{"compound": "single-layer SnS-type PbGeSe2 with upper Ge/Se and lower Pb/Se atoms", "system": "after relaxation of an initially polar structure", "method": "r2SCAN+rVV10", "remark": "not checked against measurements; another form is lower than the polar one", "lattice constant along the armchair direction [Å]": 4.494, "zigzag-direction cell parameter [Å]": 4.088, "out-of-plane distance Δz between the two surface atomic planes [Å]": 2.75, "armchair component of the polar cation displacement [Å]": 0.379, "2D polarisation P_∥ parallel to the layer [pC/m]": 304, "ΔV (vacuum above minus vacuum below) [V]": -1.106}